DFT results

formula  case  method  remark  ²⁹Si a_iso [MHz]  ²⁹Si dipolar hyperfine coupling T (A∥ = a_iso + 2T) [MHz]
Si  complex formed by substitutional carbon and the chromium interstitial (C_Si–Crᵢ), charge 0, spin 2, about Cs symmetry, nucleus: Si with 4 Si at 2.31 to 2.39 Å and 1 Cr at 2.57 Å, 2.57 Å from the atom with the most spin  HSE  the isotropic part lacks core polarization  6.88  0.28